- AlGa2PSb2 (Cm), substitutional As impurity at the Sb site (As_Sb), substitution level 1/10: r2SCAN energy of substitution -0.48 eV
- Al3GaN6Sc2 (P3m1), substitutional As impurity at the N site (As_N) (site 5 of 6), substitution level 1/24: LDA (remark: doubtful: it includes the strain energy of another functional's geometry) energy of substitution 6.64 eV